First-principles data

| Crystal | Space group | Functional | Result |
|---|---|---|---|
| GaGeSr | Imm2 | r2SCAN meta-GGA | Sr 4d partial density of states at the Fermi level per eV per Sr atom 0.49; Ga 4s partial density of states at the Fermi level per eV per Ga atom 0.062; Ga 4p partial density of states at the Fermi level per eV per Ga atom 0.28; Ge 4s partial density of states at the Fermi level per eV per Ge atom 0.049; Ge 4p partial density of states at the Fermi level per eV per Ge atom 0.18 |
| Ca2RuIr3Ge4 | P-4m2 | r2SCAN meta-GGA | Ca 3d partial density of states at the Fermi level per eV per Ca atom 0.25; Ru 4d partial density of states at the Fermi level per eV per Ru atom 0.56; Ir 5d partial density of states at the Fermi level per eV per Ir atom 0.43; Ge 4s partial density of states at the Fermi level per eV per Ge atom 0.050; Ge 4p partial density of states at the Fermi level per eV per Ge atom 0.32 |
| BiCZr2 | R-3m | r2SCAN meta-GGA | Zr 4d partial density of states at the Fermi level per eV per Zr atom 0.64; C 2p partial density of states at the Fermi level per eV per C atom 0.055; Bi 6s partial density of states at the Fermi level per eV per Bi atom 0.016; Bi 6p partial density of states at the Fermi level per eV per Bi atom 0.52 |
| Pt4ScSn3Sr2 | P-4m2 | r2SCAN meta-GGA | Sr 4d partial density of states at the Fermi level per eV per Sr atom 0.43; Sc 3d partial density of states at the Fermi level per eV per Sc atom 0.71; Pt 5d partial density of states at the Fermi level per eV per Pt atom 0.27; Sn 5s partial density of states at the Fermi level per eV per Sn atom 0.038; Sn 5p partial density of states at the Fermi level per eV per Sn atom 0.53 |